First-principles data

Crystal	Space group	Case	Method	Remark	Result
Li2HgSiS2Se2	Aem2, #39	-	DFT (PBEsol)	-	calculated bandgap energy 1.91 eV
stannite-type Cu2CdSiTe4	-	(110)-plane biaxial strain: +2.4%, cell clamped out of plane	HSE06 hybrid DFT	-	electron band mass 0.11 m_e
SnV2S5Te	P3m1, #156	-	vdW-DF2	-	DOS within ~0.2 eV of E_F 0.329 states/eV per atom; spin polarisation of the electronic states near the Fermi level 19.42 %; largest on-site spin moment 1.186 μB
PdTeI2	P2_1/m, #11	shear strain of +1.5% between the [100] and [010] directions	DFT-LDA	doubtful: this method may have relaxed the cell to another structure than the given one	DOS within ~0.2 eV of E_F 0.146 states/eV per atom